Simulation summary

Ge (Fd$\bar{3}$m), Pd interstitial at the (111) ISF, charge 0
functional: HSE06 on r2SCAN geometries (VASP)
remark: not checked against measurements; the reference site may not be converged
minimum segregation energy over the fault sites (E$_{seg}$ < 0 when bound): -0.185 eV

TaN (P$\bar{6}$m2), WC-type structure, in tension along [0001], other stresses relaxed
functional: DFT-r2SCAN
remark: past the first instability in r2SCAN
lateral strain normal to both the tensile axis and [2$\bar{1}$$\bar{1}$0] at 17.5% elongation: -1.7 %
lateral strain normal to both the tensile axis and [2$\bar{1}$$\bar{1}$0] at 20% elongation: -1.8 %
lateral strain normal to both the tensile axis and [2$\bar{1}$$\bar{1}$0] at 22.5% elongation: -1.8 %
lateral strain normal to both the tensile axis and [2$\bar{1}$$\bar{1}$0] at 25% elongation: -1.8 %
lateral strain normal to both the tensile axis and [2$\bar{1}$$\bar{1}$0] at 27.5% elongation: -1.8 %
lateral strain normal to both the tensile axis and [2$\bar{1}$$\bar{1}$0] at 30% elongation: -1.8 %

SiMe2(NMe2)2 adsorbed on bare Ni(111), coverage 1.20 per nm², intact
functional: rev-vdW-DF2
min. d(N–Ni), adsorbate N to surface Ni: 2.17 angstrom

reaction between surface-bound Si$_{2}$H$_{6}$ and one fluorine adatom that leaves SiH$_{3}$SiH$_{2}$ and HF adsorbed on the Si-terminated (10$\bar{1}$1) face of hexagonal MoSi$_{2}$
functional: harmonic transition-state theory on optB88-vdW//rev-vdW-DF2
remark: the same calculation in rev-vdW-DF2 missed its lab check on barriers
log10 of the site-normalized forward rate constant in s⁻¹ at unit coverages, 200 °C: -6.1
log10 of the site-normalized forward rate constant in s⁻¹ at unit coverages, 300 °C: -2.9
log10 of the site-normalized forward rate constant in s⁻¹ at unit coverages, 400 °C: -0.7

Si(110) surface with all other surface sites capped by H, reaction Cl* + H* → HCl(g) (recombinative desorption) at two bonded surface atoms (Si-Cl and Ge-H), 1.25 nm² cell
functional: transition-state theory on rev-vdW-DF2//r2SCAN+rVV10
remark: r2SCAN+rVV10 missed its lab check on barriers; the products lie above the transition state
base-10 logarithm of the barrier-crossing rate constant in s⁻¹ at 400 °C: -2.5
base-10 logarithm of the barrier-crossing rate constant in s⁻¹ at 600 °C: 1.2
base-10 logarithm of the barrier-crossing rate constant in s⁻¹ at 800 °C: 3.5
base-10 logarithm of the barrier-crossing rate constant in s⁻¹ at 1000 °C: 5.1

the reaction Mo(CH3NCH2)* → Mo* + CH3NCH2* on Mo(110)
functional: r2SCAN+rVV10//rev-vdW-DF2
remark: the same calculation in rev-vdW-DF2 missed its lab check
transition-state energy relative to the adsorbed reactant: 0.50 eV

In$_{2}$O$_{3}$ in the amorphous phase, O atom (neighbours In at 2.09 Å (which has 5 O), In at 2.09 Å (6 O), In at 2.11 Å (5 O)), defect-free, quenched sample 1, 1 eV broadening, energy scale calibrated to ZnO's measured peak
functional: LAK with a full core hole on r2SCAN geometries
remark: not checked against measurements; a learned potential made the glass
O K-edge absorption cross section at the 1st of 2 peaks: 0.83 Mb
O K-edge XANES peak height (absolute cross section, 2nd of 2 peaks): 0.86 Mb

Ru(0001) with a quarter monolayer of atomic oxygen adsorbed at hcp hollows in a (2×2) arrangement, surface Ru atom (bonded to H and 9 Ru; 1.2 Å below the adsorbate-free surface's top heavy atom; one of 2 alike) beside intact adsorbed Ta(NMe2)5, coverage 0.99 per nm²
functional: RPBE ΔSCF on r2SCAN+rVV10 geometries
remark: its lab check passed, but had no case like this
Fermi-referenced Ru 3d5/2 XPS binding energy calibrated to a single measured peak: 279.58 eV
Ru 3d5/2 relative binding energy (substrate line set to zero): -0.42 eV

Cu (Fm$\bar{3}$m), free-standing [100] NW (diameter 1.68 nm), 69 atoms per repeat, 300 K, current along the wire
functional: PBEsol on rescaled r2SCAN geometries
remark: not checked against measurements; the k-mesh may miscount a channel
ballistic conductance: 26.9 G₀
ballistic conductance per unit area: 0.953 ×10¹⁵ S/m²
per-area ballistic conductance ratio (G/A)/(G/A)_bulk: 0.853
bulk-normalized conductivity (CRTA, same τ as bulk): 0.673

gas-phase oxidative addition Ru(chd)(CO)2 + SiH4 → RuH(SiH3)(chd)(CO)2, chd: 1,3-cyclohexadiene
functional: ωB97X-D3(BJ)
net charge on the Ru atom in reactant 1 by Hirshfeld partitioning: 0.30 e
r(Si-H) for the reacting bond of reactant 2: 1.48 angstrom
MBO of the reacting Si–H bond in reactant 2: 0.96
net atomic charge of Si in the second reactant from Hirshfeld analysis: 0.29 e

one Ga atom on a free-standing trigonal-prismatic (1H) TaS$_{2}$ monolayer missing one S atom from its upper face, at the transition state for passing through
functional: rev-vdW-DF2
h above the central plane of the sheet: 0.11 angstrom
atoms-in-molecules (AIM) charge on Ga: 0.09 e
Hirshfeld magnetic moment of Ga: 0.00 Bohr magnetons
spin moment of the whole cell (N↑ − N↓): 0 Bohr magnetons
shortest Ga-S distance: 2.28 angstrom
shortest Ga-Ta distance: 2.46 angstrom

aqueous-phase attack of the H$_{2}$F$_{3}$⁻ ion that cleaves the Si–N bond of Si(NHSiH$_{3}$)$_{2}$F-NHSiH$_{3}$ (a cluster representing silicon nitride), 3 further explicit waters, etchant at 1 mol/L, associative path
functional: r2SCAN-D4/SMD//B3LYP-D4
remark: this method missed its lab check
Gibbs free energy of the reactant complex relative to the separated reactants at 25 °C: 20.4 kJ mol⁻¹
ΔG at 25 °C from the separated reactants to the first transition state (Si–F bond formation with hydrogen transfer): 33.2 kJ mol⁻¹
Gibbs free energy at 25 °C of adduct intermediate Int1 referenced to the infinitely separated reactants: -0.5 kJ mol⁻¹
G(TS2, 4 H transfers) − G(separated reactants) at 25 °C: 2.5 kJ mol⁻¹
relative Gibbs energy of the adduct INT2 (25 °C, separated reactants as zero): -11.5 kJ mol⁻¹
Gibbs energy of the third reaction intermediate (adduct) minus the summed Gibbs energies of the individual reactants at 25 °C: -16.3 kJ mol⁻¹

MgO (Fm$\bar{3}$m), point defect Hg$_{Mg}$, in its lowest form at each charge
functional: DFT-HSE06
remark: not checked against measurements
hydrostatic strain-induced shift in formation energy for charge state q = 0 at ΔV/V = -1.5%: 193 meV
hydrostatic strain-induced shift in formation energy for charge state q = 0 at ΔV/V = +1.5%: -185 meV
ΔE$_{f}$ at -2% biaxial strain in the (001) plane, lowest-energy defect orientation, q = 0: 368 meV
ΔE$_{f}$ at +2% biaxial strain in the (001) plane, lowest-energy defect orientation, q = 0: -325 meV
strain-induced shift in formation energy for the lowest-energy defect orientation, uniaxial stress along [110], -1% strain, q = 0: 82 meV
strain-induced shift in formation energy for the lowest-energy defect orientation, uniaxial stress along [110], +1% strain, q = 0: -82 meV

rhombohedral BaTiO3 (R3m)
functional: HSE06 on r2SCAN+rVV10 geometries
calculated electronic band gap: 3.87 eV
observed: BaTiO3 (perovskite): band gap 3.2 eV (approximate, undoped)

the gas-phase dissociative ionization e⁻ + AsF4 → AsF3 + F⁺ + 2 e⁻
functional: r2SCAN-D4//ωB97X-D3(BJ)
remark: not checked against measurements
minimum energy thermochemically required for the reaction at 0 K: 19.24 eV

gas-phase reaction SiCl(CH3)3 → SiCl(CH3)2 + CH3
functional: RPBE//PBE0-D3(BJ)
remark: not checked against measurements
reaction enthalpy Δ$_{r}$H at T = 298 K: 338.5 kJ mol⁻¹